Computed values

Si3N4 (silicon nitride) (P63/m), β-Si3N4-type phase, tensile loading in the [10-11] direction, all other stresses zero | DFT-r2SCAN | d(Si–N) of the most stretched bond at tensile strain ε = 0% 1.729 Å | d(Si–N) of the most stretched bond at tensile strain ε = 1% 1.735 Å | d(Si–N) of the most stretched bond at tensile strain ε = 2.5% 1.744 Å | d(Si–N) of the most stretched bond at tensile strain ε = 5% 1.762 Å | d(Si–N) of the most stretched bond at tensile strain ε = 7.5% 1.782 Å | d(Si–N) of the most stretched bond at tensile strain ε = 10% 1.806 Å
surface decomposition of HCO* to CO* + H* on the Si termination of NbSi2(10-12) | RPBE//rev-vdW-DF2 (remark: the surface itself rearranges) | activation energy from the adsorbed reactant 1.14 eV
gas-phase dissociative ionization e⁻ + Ag(dmae) → Ag + dmae⁺ (rearranged) + 2 e⁻, dmae: 2-dimethylaminoethoxo | B2GP-PLYP-D3(BJ)//ωB97X-D3(BJ) (remark: not checked against measurements) | thermodynamic threshold energy at 0 K 7.01 eV
amorphous phase of InGaZnO4 (270 K/ps quench), In atom (bonded to 5 O and 1 H; to 6 O without the defect; 1.92 Å from the defect) at an O vacancy holding one H (charge +1; as H on metal; the missing O was bonded to 1 In, 1 Ga and 2 Zn; nearest metals Zn at 1.6 Å, In at 2.2 Å, Zn at 2.6 Å, Ga at 3.1 Å and In at 3.4 Å) | DFT-r2SCAN (remark: not checked against measurements; a learned potential made the glass; includes a lasting rearrangement of the glass; without the cell's charged background, about 0.2 eV higher per unit of positive charge; with the core hole its sign may differ) | initial-state chemical shift of the In 1s binding energy from its mean in the defect-free film 0.15 eV | initial-state In 1s core-level shift (CLS) from the same atom's binding energy in the pristine structure 0.28 eV
a-SiO2 substrate with 4.1 Si-CH3 sites per square nanometre, reaction HfCl4 → HfCl3* + Cl*, 1.45 nm² surface unit cell, gas-phase pressure of 10 Pa | transition-state theory on ωB97M-V//r²SCAN+rVV10 (remark: r2SCAN+rVV10 missed its lab check on sticking probabilities; an unconfirmed saddle; may include the release of crowding strain; one patch of a glass that a learned potential made; the slab may have a lower form; with estimated vibrations) | log10 of net reaction events per site per second at 150 °C, disregarding competing reactions -11.8 | log10 of net reaction events per site per second at 250 °C, disregarding competing reactions -9.5 | log10 of net reaction events per site per second at 350 °C, disregarding competing reactions -7.9 | log10 of net reaction events per site per second at 450 °C, disregarding competing reactions -6.7
(111) face of silicon with Cl at a coverage of 0.9 nm⁻² substituting for H in an original termination of one H per outermost atom, recoil ejection of SiCl from the surface, SiCl with 3 Si-Si bonds to the surface given 9.622 eV of translational energy straight out along the normal, its Si starting 2.09 Å under the highest atom, single run in a 1.15 nm² cell at 0 K | r²SCAN molecular dynamics | SiCl kinetic energy perpendicular to the surface at 9.68 fs 8.70 eV | SiCl kinetic energy perpendicular to the surface at 20.16 fs 6.52 eV | SiCl kinetic energy perpendicular to the surface at 33.89 fs 4.01 eV | SiCl kinetic energy perpendicular to the surface at 49.26 fs 2.63 eV | SiCl kinetic energy perpendicular to the surface at 69.06 fs 1.63 eV | SiCl kinetic energy perpendicular to the surface at 93.26 fs 0.90 eV
gaseous LaF2 | PBE0-D3(BJ) | La-F bond distance, center to ligand 2.058 Å | q(La) of the central atom, IAO 0.93 e | QTAIM atomic charge q(La) at the central atom 1.50 e
F_S in free-standing monolayer GaS | DFT-HSE06 (remark: a lower bound, as the guest's own compounds aren't counted; not checked against measurements) | formation energy of the neutral defect under Ga-rich conditions, with μ_F referenced to F2 gas -2.04 eV | formation energy of the neutral defect under S-rich conditions, with μ_F referenced to F2 gas -0.49 eV
[1-10] Σ3 asymmetric tilt GB of face-centered cubic Cu, boundary plane (7 7 -11)/(-5 -5 13) | LAK + Landauer transport (remark: the same calculation in r2SCAN missed its lab check; a lower structure may exist) | area-normalized resistance 0.117 fΩ m² | ⟨R⟩ for electrons impinging from the (7 7 -11) grain 11.1 % | ⟨R⟩ for electrons impinging from the (-5 -5 13) grain 12.2 % | specific Landauer conductance (per unit area) 0.9951 ×10¹⁵ S/m²
CH2 on Ru(0001) | rev-vdW-DF2 | d(C_ads–Ru_surf), shortest 2.07 Å | d(H_ads–Ru_surf), shortest 1.82 Å | longest C-H bond length in the adsorbate 1.22 Å
the reaction CH3OH* → CH3O* + H* on Si-terminated tetragonal MoSi2(112) | optB88-vdW//rev-vdW-DF2 (remark: not checked against measurements) | reaction energy E_rxn, non-interacting separate adsorbates -1.42 eV
4-formula-unit SrTiO3 perovskite supercell with 1 Zr substituted for Ti, film orientation: (001), biaxial strain: 0%, space group: P1, axes: pseudocubic with a ≤ b, single domain, temperature: 0 K, fixed strain | DFT (LDA) (remark: the same calculation in r2SCAN+rVV10 missed its lab check; for one orientation of the dopants; the cell is polar, so this may be a frozen ferroelectric's response; its symmetry isn't settled; omits the quantum motion that keeps real SrTiO3 non-polar) | lowest eigenvalue of ε(0) 57.4 | intermediate principal static dielectric constant 98.1 | static relative permittivity ε_r (maximum principal value) 129
regular Si-Si bond with added 2 F near the interface of SiO2 on Si(001) (model 2), in the silicon, 1.9 Å away from interface 1 | DFT-r2SCAN (remark: one site in one model; not checked against measurements) | binding energy (positive if bound) relative to 2 separate atoms of interstitial F 7.2 Å into the Si (Fermi level at the VBM of Si) 3.82 eV | binding energy (positive if bound) relative to 2 separate atoms of interstitial F 7.2 Å into the Si (Fermi level at mid-gap of Si) 4.58 eV | binding energy (positive if bound) relative to 2 separate atoms of interstitial F 7.2 Å into the Si (Fermi level at the CBM of Si) 4.35 eV
second intermediate in the aqueous cleavage of the Si-N bond of Si(NH2)2F-NHSiH3 (a cluster model of silicon nitride) by water, no further explicit waters, etchant at 1 mol/L, associative path; at this point: adduct | B3LYP-D4/C-PCM | Si–N distance to the leaving group 2.050 Å | new Si–O bond length 1.580 Å | bond angle between the newly attached and departing groups 93 °
Ir3Y (R-3m), relaxed using the r2SCAN functional | HSE06 + Boltzmann transport with a constant mean free path (remark: not checked against measurements) | three-axis average of the transverse orbital MR at a field-mean free path product of 100 T nm 3.1 % | three-axis average of the transverse orbital MR at a field-mean free path product of 1000 T nm 67 % | orbital contribution to the longitudinal magnetoresistance at Bλ = 100 T nm, averaged over x, y and z 1.4 % | orbital contribution to the longitudinal magnetoresistance at Bλ = 1000 T nm, averaged over x, y and z 23 %
the gas-phase reaction HfCl3(NSi2H6) → HfCl3 + NSi2H6, NSi2H6: disilylamido | ωB97M-V//PBE0-D3(BJ) (remark: not checked against measurements) | enthalpy of bond dissociation at 298 K 479.0 kJ mol⁻¹ | free energy change ΔG for the reaction at 298 K, 1 bar 422 kJ mol⁻¹ | free energy change ΔG for the reaction at 500 K, 1 bar 383 kJ mol⁻¹ | free energy change ΔG for the reaction at 700 K, 1 bar 344 kJ mol⁻¹
bare W(110), Mo(CO)6 adsorbed on a full inhibitor layer of trimethoxy(propyl)silane (bound by Si(nPr)(OMe)3 → SiC5H13O2* + CH2O* + ½ H2; 2.0 per nm²), 1.48 nm² cell, gas at 10 Pa | transition-state theory on rev-vdW-DF2//r²SCAN+rVV10 (remark: not checked against measurements; with estimated vibrations) | log10 θ_eq of the intact molecule at 250 °C, neglecting reactions -8.0
amorphous Si2N2O functionalized with NH2 at 1.7/nm², OH at 3.4/nm² and NH at 3.4/nm², reaction PH3 → PH2* + H* (with the H going to the surface's N or O, opening one of the surface's Si-N bonds), cell footprint 1.18 nm² | optB88-vdW//r²SCAN+rVV10 (remark: r2SCAN+rVV10 missed its lab check on barriers; its edge-sharing tetrahedra may be unusually reactive; one patch of a glass that a learned potential made; the slab has a lower form) | activation barrier relative to the adsorbed state 1.85 eV | transition-state energy referenced to the reactants at infinite separation 1.46 eV
dication [Ru(NH2OH)(OH)(H2O)4]²⁺ in water, octahedral, doublet, ligand bound by 1 amine N, protonated at O on N; ligand, in any protonation state: hydroxylamine | B3LYP-D4/C-PCM with no outer waters | Ru–N_amine bond distance 2.061 Å | Ru–O_OH distance 1.918 Å | length of the shortest Ru–OH₂ bond 2.066 Å | maximum Ru–O distance to coordinated water 2.142 Å
gas-phase electron–AlH3(CO) collision process yielding the AlH2(CO)⁺ fragment ion, a neutral H atom and 2 free electrons | B2GP-PLYP-D3(BJ)//ωB97X-D3(BJ) (remark: not checked against measurements) | thermodynamic threshold energy at 0 K 9.98 eV
the reaction CH3OH* → CH2OH* + H* on Mo(110) precovered with 7.1 F per nm², 1.12 nm² cell | RPBE//rev-vdW-DF2 (remark: the barrier may be too high, as the path starts above the reactants' lowest state; the layer rearranges into a higher form than its reference, and a lower one may exist) | activation energy from the adsorbed reactant 1.13 eV | transition-state destabilisation relative to the clean surface, both energies referenced to the gas (positive = less stable) 0.38 eV
Si(001)-(2×1), bare except at the reaction site, reaction SiH3* → SiH2* + H* (decomposition of an adsorbed fragment; the group's H moves to a surface Si atom that is three or more bonds from its site, and its Si atom bonds to a surface Si atom that is two bonds from its site) at the two atoms of one dimer (Ge-SiH3 and Ge-H), cell cross-section 2.36 nm² parallel to the surface | RPBE//r²SCAN+rVV10 (remark: not checked against measurements; a bare dimer is flat rather than buckled in some state) | reaction energy (ΔE_rxn) -0.32 eV | E_rxn to the product, at the best site located -0.74 eV
H3O⁺-assisted hydrolysis of Si(OSiH3)2(OH)–CH3 (a cluster mimicking low-k organosilica) at the Si–C bond in water, extra explicit waters: 3, etchant: 1 M, mechanism: direct (no adduct), path: alternative to the lowest found | PBE0-D3(BJ)/SMD//B3LYP-D4 (remark: this method missed its lab check; rough, as a constrained structure stands in for a saddle; probably too high, as the hydronium must stay beside the bond) | largest free energy barrier at 25 °C measured from the reactants or any preceding minimum 185.9 kJ mol⁻¹
Hf(HN(CH3)2)(NH2) adsorbed at the Hf/N-terminated (100) face of HfN | rev-vdW-DF2 (remark: this method missed its lab check; the program warned about an electronic state) | formation energy w.r.t. Hf(s) + CH4(g) + NH3(g) + H2(g) 0.71 eV